First-principles data

## NiPd$_2$Co$_7$ (P3m1, trigonal), Cu dopant on a Co site (site 4 of 7), Cu doping level: 3.57%
vdW-DF results
N(E) within ~0.4 eV of E$_F$: 0.983 states/eV per atom
DOS spin polarization near E$_F$: -63.93 %
total spin moment per cell: 50.15 μ_B
largest atomic spin magnetic moment: 1.744 μ_B

## SnSi4Ge5 (Imm2), neutral Si vacancy (site 3 of 4), 30-atom cell
r2SCAN results
average outward breathing displacement of the defect's nearest neighbours: -0.168 Å
largest atomic shift in the host crystal: 0.216 Å

## GaNi$_2$Ti (P4/mmm, tetragonal), neutral Ti monovacancy, pure-element reservoirs, 32-atom supercell
SevenNet-l3i5 (machine-learned potential) results
ΔE$_f$: 2.1 eV

## SnBr$_2$(10-11) surface (P6$_3$/m, hexagonal), t$_{film}$ = 8.1 Å
HSE12s results
conduction band minimum below the vacuum level: 3.1 eV

## BS$_2$ (P2$_1$/c, monoclinic), Zn dopant on a B site (site 2 of 2), substituted fraction x = 1/8
mBEEF results
total spin moment per cell: 0.999 μ_B
largest atomic spin magnetic moment: 0.313 μ_B

## KGeVCl$_6$(11-20) surface (P312, trigonal), t$_{film}$ = 6.5 Å
TASK results
largest atomic spin magnetic moment: 2.028 μ_B

## 6H-RuBaO$_3$ (P6$_3$/mmc, hexagonal), Y dopant on a Ba site (site 1 of 2), substituted fraction x = 1/6
HSE06 results
remark: doubtful
substitutional energy: -1.8 eV

## CuNi$_4$Ti (F-43m, cubic), Fe dopant on a Cu site, substituted fraction x = 1/4
r2SCAN results
N(E) within ~0.4 eV of E$_F$: 0.794 states/eV per atom
DOS spin polarization near E$_F$: -29.88 %
total spin moment per cell: 5.806 μ_B
largest atomic spin magnetic moment: 3.277 μ_B

## Rb2LiRhBr6 (P-3m1), (10-10) surface, 6.3 Å film
HSE12s+SOC results
calculated VBM–CBM gap: 3.3 eV

## Ba2PdCuP2 (P-6m2), (11-20) surface, 8.3 Å film
LDA results
remark: doubtful: it includes the strain energy of another functional's geometry
surface formation energy: 0.9 J/m^2

## rock-salt PbSe (Fm-3m, cubic), Ni dopant on a Pb site, substituted fraction x = 1/16
HSE06 results
cell length a: 6.167 Å
average distance from the impurity site to the 6 nearest atoms: 3.038 Å
ΔV/V (per-atom volumes): -0.425 %

## CuNi$_3$Fe$_2$(110) surface (P4/mmm, tetragonal), t$_{film}$ = 5.3 Å
N12 results
N(E) within ~0.2 eV of E$_F$: 1.044 states/eV per atom
largest atomic spin magnetic moment: 2.808 μ_B

## Al$_5$Ni$_2$Ti$_4$ (P2/m, monoclinic)
HSEsol results
mean atomic volume: 15 Å^3/atom

## NbZr$_3$Se$_8$ (R-3m, rhombohedral), ultrathin sheet, layer count 2
TM results
N(E) within ~0.2 eV of E$_F$: 0.387 states/eV per atom

## Pd$_2$MnNb (P4/mmm, tetragonal), Mo dopant on a Nb site, substituted fraction x = 1/8
r2SCAN results
remark: doubtful
substitutional energy: 0.9 eV

## TiHf$_6$C$_7$ (R-3m, rhombohedral), neutral Hf monovacancy (site 3 of 3), pure-element reservoirs, 42-atom supercell
r2SCAN results
ΔE$_f$: 10.0 eV

## CuAgCs$_2$Br$_3$Cl$_3$ (Fmm2, orthorhombic)
r2SCAN results
mean atomic volume: 30 Å^3/atom

## Sn$_4$Ni$_2$Pd (R-3m, rhombohedral)
MACE-MPA-0 (machine-learned potential) results
min. optical phonon freq. at Γ (imag. as negative): 74.62 1/cm

## Sn$_4$CuNi (P4/mmm, tetragonal), Al dopant on a Sn site, substituted fraction x = 1/16
SOGGA results
remark: doubtful: it includes the strain energy of another functional's geometry
substitutional energy: -0.1 eV

## SnCu$_2$MgSe$_4$ (Pmn2$_1$, orthorhombic), Zn dopant on a Cu site, substituted fraction x = 1/8
r2SCAN results
cell length a: 8.207 Å
lattice constant b: 7.067 Å
cell length c: 6.728 Å
average distance from the impurity site to the 4 nearest atoms: 2.473 Å
ΔV/V (per-atom volumes): 1.459 %

## LiTaIrAl (F-43m), (110) surface, 10.8 Å film
HSE06 results
work function: 3.8 eV

## Al$_6$AgIn$_5$Ti$_4$ (Fmmm, orthorhombic)
PBEsol+DMFT results
maximum dynamically screened moment of a d shell in the paramagnetic state: 0.193 μ_B
max. d-shell μ$_{inst}$: 1.678 μ_B
QP mass enhancement: 1.177

## ZrTiMoCu (F-43m)
r2SCAN results
cell length a: 6.403 Å

## γ′-Co$_3$Nb
LDA results
calculated VBM–CBM gap: 0.0 eV